When Sc$_{3}$MoRu$_{4}$ (space group #166) is calculated with DFT-r2SCAN, the plasma frequency ω$_{p}$ is 4.46 eV, the rms electron group velocity at E$_{F}$ is 6.33 ×10⁵ m/s, the ρλ is 16.5 ×10⁻¹⁶ Ω m², the smallest principal plasma frequency is 4.43 eV, the largest intraband plasma frequency is 4.54 eV and the product of bulk resistivity and mean free path (ρ$_{0λ}$) along the optimal axis is 16.4 ×10⁻¹⁶ Ω m².

When La2AgAu3Zn4 (space group P-4m2) is calculated with DFT-r2SCAN, the plasma frequency ω$_{p}$ is 4.60 eV, the rms electron group velocity at E$_{F}$ is 5.07 ×10⁵ m/s, the ρλ is 12.6 ×10⁻¹⁶ Ω m², the smallest principal plasma frequency is 3.19 eV, the largest intraband plasma frequency is 5.16 eV and the product of bulk resistivity and mean free path (ρ$_{0λ}$) along the optimal axis is 9.92 ×10⁻¹⁶ Ω m².

When Ni6GaAl3 (space group P21/m) is calculated with DFT-r2SCAN, the plasma frequency ω$_{p}$ is 4.51 eV, the rms electron group velocity at E$_{F}$ is 4.06 ×10⁵ m/s, the ρλ is 10.4 ×10⁻¹⁶ Ω m², the smallest principal plasma frequency is 3.99 eV, the largest intraband plasma frequency is 4.99 eV and the product of bulk resistivity and mean free path (ρ$_{0λ}$) along the optimal axis is 8.56 ×10⁻¹⁶ Ω m².

When Ca$_{4}$ScZn$_{5}$ (space group #123) is calculated with DFT-r2SCAN, the plasma frequency ω$_{p}$ is 4.96 eV, the rms electron group velocity at E$_{F}$ is 5.80 ×10⁵ m/s, the ρλ is 12.2 ×10⁻¹⁶ Ω m², the smallest principal plasma frequency is 4.28 eV, the largest intraband plasma frequency is 5.27 eV and the product of bulk resistivity and mean free path (ρ$_{0λ}$) along the optimal axis is 11.1 ×10⁻¹⁶ Ω m².

When Gd$_{2}$Pd$_{3}$PtSn$_{2}$ (space group #156) is calculated with DFT-r2SCAN, the plasma frequency ω$_{p}$ is 4.83 eV, the rms electron group velocity at E$_{F}$ is 6.14 ×10⁵ m/s, the ρλ is 13.8 ×10⁻¹⁶ Ω m², the smallest principal plasma frequency is 3.39 eV, the largest intraband plasma frequency is 5.41 eV and the product of bulk resistivity and mean free path (ρ$_{0λ}$) along the optimal axis is 11.5 ×10⁻¹⁶ Ω m².

We ran DFT-r2SCAN on Fe$_{3}$Sb (space group #225) and found that its plasma frequency ω$_{p}$ is 5.68 eV, its rms electron group velocity at E$_{F}$ is 4.83 ×10⁵ m/s, its ρλ is 9.16 ×10⁻¹⁶ Ω m² and its charge-current spin polarization P$_{j}$ is 63 %.

When InSbS$_{2}$ (space group #166) is calculated with r²SCAN+rVV10, the plasma frequency ω$_{p}$ is 4.38 eV, the rms electron group velocity at E$_{F}$ is 11.0 ×10⁵ m/s, the ρλ is 28.2 ×10⁻¹⁶ Ω m², the smallest principal plasma frequency is 1.15 eV, the largest intraband plasma frequency is 5.30 eV and the product of bulk resistivity and mean free path (ρ$_{0λ}$) along the optimal axis is 19.3 ×10⁻¹⁶ Ω m².

When Nb$_{12}$ZnGa$_{3}$ (space group #47) is calculated with DFT-r2SCAN, the plasma frequency ω$_{p}$ is 3.84 eV, the rms electron group velocity at E$_{F}$ is 2.72 ×10⁵ m/s, the ρλ is 9.88 ×10⁻¹⁶ Ω m², the smallest principal plasma frequency is 3.72 eV, the largest intraband plasma frequency is 3.91 eV and the product of bulk resistivity and mean free path (ρ$_{0λ}$) along the optimal axis is 9.62 ×10⁻¹⁶ Ω m².

We ran DFT-r2SCAN on TaMnNi (space group #74) and found that its plasma frequency ω$_{p}$ is 2.60 eV, its rms electron group velocity at E$_{F}$ is 1.86 ×10⁵ m/s, its ρλ is 14.8 ×10⁻¹⁶ Ω m², its smallest principal plasma frequency is 2.18 eV, its largest intraband plasma frequency is 2.83 eV and its product of bulk resistivity and mean free path (ρ$_{0λ}$) along the optimal axis is 12.5 ×10⁻¹⁶ Ω m².

When CaPdAg4 (space group F-43m) is calculated with DFT-r2SCAN, the plasma frequency ω$_{p}$ is 5.36 eV, the rms electron group velocity at E$_{F}$ is 8.87 ×10⁵ m/s and the ρλ is 15.4 ×10⁻¹⁶ Ω m².

We ran DFT-r2SCAN on PtIn$_{3}$Ga (space group #12) and found that its plasma frequency ω$_{p}$ is 5.36 eV, its rms electron group velocity at E$_{F}$ is 8.38 ×10⁵ m/s, its ρλ is 15.2 ×10⁻¹⁶ Ω m², its smallest principal plasma frequency is 4.85 eV, its largest intraband plasma frequency is 5.93 eV and its product of bulk resistivity and mean free path (ρ$_{0λ}$) along the optimal axis is 12.7 ×10⁻¹⁶ Ω m².

We ran DFT-r2SCAN on SrLa$_{2}$Co (space group #166) and found that its plasma frequency ω$_{p}$ is 2.80 eV, its rms electron group velocity at E$_{F}$ is 3.87 ×10⁵ m/s, its ρλ is 26.3 ×10⁻¹⁶ Ω m² and its charge-current spin polarization P$_{j}$ is 19 %.

When Ca2MnAlSe5 (space group Cmc21) is calculated with DFT-r2SCAN, the plasma frequency ω$_{p}$ is 1.47 eV, the rms electron group velocity at E$_{F}$ is 3.23 ×10⁵ m/s, the ρλ is 78.1 ×10⁻¹⁶ Ω m², the smallest principal plasma frequency is 1.43 eV, the largest intraband plasma frequency is 1.50 eV and the product of bulk resistivity and mean free path (ρ$_{0λ}$) along the optimal axis is 61.9 ×10⁻¹⁶ Ω m².

We ran DFT-r2SCAN on TaNb$_{2}$Mo (space group #216) and found that its plasma frequency ω$_{p}$ is 8.42 eV, its rms electron group velocity at E$_{F}$ is 6.64 ×10⁵ m/s and its ρλ is 4.96 ×10⁻¹⁶ Ω m².

We ran DFT-r2SCAN on LaRhPtAl$_{5}$ (space group #44) and found that its plasma frequency ω$_{p}$ is 4.75 eV, its rms electron group velocity at E$_{F}$ is 6.99 ×10⁵ m/s, its ρλ is 16.5 ×10⁻¹⁶ Ω m², its smallest principal plasma frequency is 3.89 eV, its largest intraband plasma frequency is 5.26 eV and its product of bulk resistivity and mean free path (ρ$_{0λ}$) along the optimal axis is 13.4 ×10⁻¹⁶ Ω m².

When Sr$_{3}$Ga$_{8}$Al$_{3}$ (space group #71) is calculated with DFT-r2SCAN, the plasma frequency ω$_{p}$ is 4.27 eV, the rms electron group velocity at E$_{F}$ is 6.58 ×10⁵ m/s, the ρλ is 19.4 ×10⁻¹⁶ Ω m², the smallest principal plasma frequency is 3.43 eV, the largest intraband plasma frequency is 4.85 eV and the product of bulk resistivity and mean free path (ρ$_{0λ}$) along the optimal axis is 17.0 ×10⁻¹⁶ Ω m².

We ran DFT-r2SCAN on BaIr2 (space group P6/mmm) and found that its plasma frequency ω$_{p}$ is 3.81 eV, its rms electron group velocity at E$_{F}$ is 3.72 ×10⁵ m/s, its ρλ is 14.7 ×10⁻¹⁶ Ω m², its smallest principal plasma frequency is 1.01 eV, its largest intraband plasma frequency is 4.61 eV and its product of bulk resistivity and mean free path (ρ$_{0λ}$) along the optimal axis is 10.1 ×10⁻¹⁶ Ω m².

When ZrFe$_{4}$Ir (space group #216) is calculated with DFT-r2SCAN, the plasma frequency ω$_{p}$ is 3.30 eV, the rms electron group velocity at E$_{F}$ is 2.69 ×10⁵ m/s, the ρλ is 13.9 ×10⁻¹⁶ Ω m² and the charge-current spin polarization P$_{j}$ is 19 %.

We ran DFT-r2SCAN on FeNi$_{4}$Zn (space group #12) and found that its plasma frequency ω$_{p}$ is 5.67 eV, its rms electron group velocity at E$_{F}$ is 3.89 ×10⁵ m/s, its ρλ is 8.01 ×10⁻¹⁶ Ω m², its smallest principal plasma frequency is 5.28 eV, its largest intraband plasma frequency is 6.25 eV and its product of bulk resistivity and mean free path (ρ$_{0λ}$) along the optimal axis is 5.71 ×10⁻¹⁶ Ω m².

When CaYMgZn (space group #216) is calculated with DFT-r2SCAN, the plasma frequency ω$_{p}$ is 4.44 eV, the rms electron group velocity at E$_{F}$ is 5.19 ×10⁵ m/s and the ρλ is 13.6 ×10⁻¹⁶ Ω m².

When AuZn$_{6}$Ga$_{12}$ (space group #148) is calculated with DFT-r2SCAN, the plasma frequency ω$_{p}$ is 5.15 eV, the rms electron group velocity at E$_{F}$ is 8.10 ×10⁵ m/s, the ρλ is 16.1 ×10⁻¹⁶ Ω m², the smallest principal plasma frequency is 4.99 eV, the largest intraband plasma frequency is 5.43 eV and the product of bulk resistivity and mean free path (ρ$_{0λ}$) along the optimal axis is 14.8 ×10⁻¹⁶ Ω m².

We ran DFT-r2SCAN on Ca$_{3}$La$_{3}$Si$_{4}$ (space group #38) and found that its plasma frequency ω$_{p}$ is 1.62 eV, its rms electron group velocity at E$_{F}$ is 2.50 ×10⁵ m/s, its ρλ is 49.7 ×10⁻¹⁶ Ω m², its smallest principal plasma frequency is 1.09 eV, its largest intraband plasma frequency is 1.96 eV and its product of bulk resistivity and mean free path (ρ$_{0λ}$) along the optimal axis is 36.7 ×10⁻¹⁶ Ω m².

When Ba4BiIr3O12 (space group C2/m, #12) is calculated with DFT-r2SCAN, the plasma frequency ω$_{p}$ is 0.36 eV, the rms electron group velocity at E$_{F}$ is 0.68 ×10⁵ m/s, the ρλ is 297 ×10⁻¹⁶ Ω m², the smallest principal plasma frequency is 0.02 eV, the largest intraband plasma frequency is 0.55 eV and the product of bulk resistivity and mean free path (ρ$_{0λ}$) along the optimal axis is 139 ×10⁻¹⁶ Ω m².

We ran DFT-r2SCAN on Yb$_{2}$OS$_{2}$ (space group #14) and found that its plasma frequency ω$_{p}$ is 0.56 eV, its rms electron group velocity at E$_{F}$ is 0.84 ×10⁵ m/s, its ρλ is 198 ×10⁻¹⁶ Ω m², its smallest principal plasma frequency is 0.24 eV, its largest intraband plasma frequency is 0.83 eV and its product of bulk resistivity and mean free path (ρ$_{0λ}$) along the optimal axis is 131 ×10⁻¹⁶ Ω m².